Simulation summary

crystal & case & method & result \\
\hline
AsH3 on hydroxylated α-cristobalite SiO2(101) with 4.9 Q3 silanols per nm² & undissociated, 0.61 molecules/nm² & r²SCAN+rVV10 & Bader charge on the adsorbate (net, positive for electron loss) 0.04 e; VL shift upon adsorption -0.17 eV \\
IrCp adsorbed on Si-terminated IrSi(011) (axes b < a < c) & - & rev-vdW-DF2 & Bader charge on the adsorbate (net) -0.43 e; ΔWF on adsorption, 1.57 nm² per adsorbate -0.70 eV; highest harmonic wavenumber of the adsorbate 3162 cm-1 \\